Calculated properties

We ran DFT-HSE06 on Ca<sub>2</sub>Mg<sub>2</sub>Cu (R-3m) (remark: doubtful: it includes the strain energy of another functional's geometry) and found that its enthalpy of formation is -0.04 eV/atom.
When Ba<sub>3</sub>Sr<sub>5</sub>Mg (Imm2) is calculated with TPSS (remark: doubtful: it includes the strain energy of another functional's geometry), the enthalpy of formation is 0.03 eV/atom.
We ran DFT-r2SCAN on CdZnGe<sub>2</sub>As<sub>4</sub> (I-4) and found that its enthalpy of formation is -0.18 eV/atom.
We ran DFT-r2SCAN on ScFeGe (I4/mmm) (remark: doubtful: it includes the strain energy of another functional's geometry) and found that its enthalpy of formation is -0.47 eV/atom.
When Cu7Al3 (C2/m) is calculated with DFT-r2SCAN (remark: doubtful: it includes the strain energy of another functional's geometry), the enthalpy of formation is -0.20 eV/atom.
We ran DFT-HSE06 on Bi<sub>3</sub>Te<sub>2</sub>Se<sub>2</sub> (C2/m) and found that its enthalpy of formation is -0.24 eV/atom.
We ran PBEsol+D3 on Zn<sub>2</sub>CdHgTeSe<sub>3</sub> (Cm) (remark: doubtful: it includes the strain energy of another functional's geometry) and found that its enthalpy of formation is -0.37 eV/atom.
We ran r2SCAN+D3(BJ) on MgLa<sub>2</sub>ZrO<sub>6</sub> (P2<sub>1</sub>/c) and found that its enthalpy of formation is -3.65 eV/atom.
We ran MS2 on MgAlInTe<sub>4</sub> (Ama2) (remark: doubtful: it includes the strain energy of another functional's geometry) and found that its enthalpy of formation is -0.54 eV/atom.
We ran PET-OMAD-S (machine-learned potential) on Sr3LiAu2Sn3 (R32) and found that its enthalpy of formation is -0.66 eV/atom.
When Mg<sub>3</sub>SeTe<sub>2</sub> (Cc) is calculated with LAK (remark: doubtful: it includes the strain energy of another functional's geometry), the enthalpy of formation is -1.11 eV/atom.
When Hf2Zr3C2N3 (I4/mmm) is calculated with DFT-HSE06 (remark: doubtful: it includes the strain energy of another functional's geometry), the enthalpy of formation is -1.57 eV/atom.
When BaAs<sub>2</sub>P (C2/m) is calculated with SCAN (remark: doubtful: it includes the strain energy of another functional's geometry), the enthalpy of formation is -0.77 eV/atom.
We ran WC on Os<sub>2</sub>AlInO<sub>8</sub> (P-1) (remark: doubtful: it includes the strain energy of another functional's geometry) and found that its enthalpy of formation is -1.54 eV/atom.
We ran DFT-PBEsol on TiRu<sub>6</sub>Al<sub>5</sub> (Cmmm) and found that its enthalpy of formation is -0.68 eV/atom.
We ran DFT (LDA) on Pb<sub>2</sub>HgO<sub>2</sub>Cl<sub>2</sub> (C2/m) (remark: doubtful: it includes the strain energy of another functional's geometry) and found that its enthalpy of formation is -1.17 eV/atom.
We ran DFT-r2SCAN on Cu4HfZrTe6 (Cm) (remark: doubtful: it includes the strain energy of another functional's geometry) and found that its enthalpy of formation is -0.58 eV/atom.
When Ni<sub>4</sub>AgAl<sub>5</sub> (P4/mmm) is calculated with optB86b-vdW (remark: doubtful: it includes the strain energy of another functional's geometry), the enthalpy of formation is -0.55 eV/atom.
When SnGe<sub>2</sub>SiTe<sub>5</sub>S<sub>3</sub> (P1) is calculated with DFT-r2SCAN, the enthalpy of formation is -0.22 eV/atom.
When ZnW<sub>2</sub>Cu<sub>12</sub> (C2/m) is calculated with DFT-HSE06 (remark: doubtful: it includes the strain energy of another functional's geometry), the enthalpy of formation is 0.18 eV/atom.
We ran AM05 on MgZnPb<sub>4</sub>Sn<sub>2</sub>Se<sub>4</sub>S<sub>4</sub> (Pm) (remark: doubtful: it includes the strain energy of another functional's geometry) and found that its enthalpy of formation is -0.60 eV/atom.
We ran DFT-PBEsol on ReWCr<sub>10</sub> (P-1) and found that its enthalpy of formation is 0.04 eV/atom.
We ran DFT-r2SCAN on GaAl<sub>3</sub>N<sub>3</sub>As (P3m1) and found that its enthalpy of formation is -0.80 eV/atom.
When YHOSe (P21/m) is calculated with DFT-r2SCAN, the enthalpy of formation is -2.20 eV/atom.